DFT results

formula	symmetry	theory	remark	mixing enthalpy with respect to I-42d AgGaTe2 and I-42d AgAlTe2 [meV per atom]
Ag2 Al1 Ga1 Te4	No. 82	PBE0	doubtful: it includes the strain energy of another functional's geometry	0.700